Computed values

DFT (r2SCAN) predicts that zinc substituting for hafnium near the interface of amorphous HfO2 on amorphous InGa3Zn2O8 (distance to interface 1 = 1.0 Å, in a-HfO2, O coordination number 5) (remark: one site in one model; a metastable level in HSE06; the glass itself may hold the carrier; not converged with the cell's size; the same calculation in HSE06 missed its lab check) has an E(-1/-2) − EV, with EV of amorphous InGa3Zn2O8 of 0.70 eV. hybrid DFT (HSE06) predicts that near-interfacial V_O defect with one N atom added, a-Al2O3 on a-InGa3Zn2O8 (at a depth of 1.1 Å in amorphous InGa3Zn2O8 from interface 1) (remark: one site in one model; the passivant doesn't stay bonded at the defect; includes a wider rearrangement of the stack; an unsure charge correction; its depth differs with its charge; this method missed its lab check) has an E(+5/+4) − EV, with EV of amorphous InGa3Zn2O8 of 1.34 eV.